Simulation summary

In-Ga-Zn oxide (amorphous, 5:1:6 metal atomic ratio), Zn atom (bonded to 4 O; 3.87 Å from the defect) at an O vacancy holding one H (charge +1; as H on metal; the missing O was bonded to 2 In and 2 Zn; nearest metals Zn at 2.2 Å, In at 2.2 Å, Zn at 2.6 Å, Zn at 2.6 Å and In at 2.7 Å) | HSE06 on r²SCAN geometries (remark: such values missed their lab check; a learned potential made the glass) | ⁶⁷Zn NMR quadrupolar coupling parameter C_Q -12.9 MHz
wurtzite Al0.67Sc0.33N doped with 2.08% Y on the cation sites, zero stress, one Al31Sc16YN48 special quasirandom structure (SQS) | r²SCAN+rVV10 (remark: the same calculation in HSE06 missed its lab check) | calculated band gap E_g (counting any defect levels) 3.72 eV
F⁻-induced scission of the Si-Cl bond of the halogen-etched Si model cluster Si(SiH3)3-Cl in water, 1 further explicit water, etchant at 1 mol/L, associative path | ωB97M-V/SMD//B3LYP-D4 (remark: this method missed its lab check; the change with temperature is unreliable; rough, as its top isn't a saddle; with so few waters the separated reactants lie too high, so the etchant seems too reactive) | free energy of activation ΔG_act (80 °C, max. rise from reactants or any prior minimum) 40.6 kJ mol⁻¹ | log10 k (Eyring, per bond, k in s⁻¹, 80 °C, 1 M etchant) 6.9
Hf(OH)3-OSi(OH)3 + HF2⁻ reaction in water (Hf–O bond breaking, Hf silicate cluster model), 3 additional explicit H₂O, etchant at 1 mol L⁻¹, path starting with binding of the new group at the metal center | B3LYP-D4/C-PCM (remark: this method missed its lab check; rough, as its top isn't a saddle; the metal has fewer neighbors than in many solids, so may react far more easily than its film; the metal may hold too few waters; ωB97M-V's barriers on metals are below measured ones; forms with a further bridge, which can be much lower, were left out) | increase in Gibbs energy at 25 °C across the pair of points setting the barrier in ωB97M-V 52.9 kJ mol⁻¹